Simulation summary

* Fe2Co3Sn [P-3m1], lattice fixed to that of Fe2Co3Ga: PBEsol net magnetization 1.54 Bohr magnetons per atom
* SOI2 [P21/c], under 1 GPa pressure: HSE06+D3(BJ) calculated band gap 1.91 eV
* Li2TlCl5 [I4mm]: HSE06 (remark: doubtful: two programs disagree under PBEsol) V/N 39.3 A^3/atom
* Cd2NF [I41/amd]: PBEsol N(E) within ~0.2 eV of EF 0.101 states/eV per atom
* carbon disulphide (CS2) [Cmce]: LDA (remark: doubtful: it relaxed to a cell whose proportions differ from the given one's by over 8%) me* 0.58 mₑ
* PdAu2In [P3m1]: LDA calculated band gap 0.00 eV
* AuBGeS4 [I-4], lattice fixed to that of AgBGeS4: MS0 calculated minimum direct band gap 1.470 eV
* Ti2Si2MoC5 [P3m1], P3m1 order with 12% unlike pairs: BLYP N(E) within ~0.4 eV of EF 0.334 states/eV per atom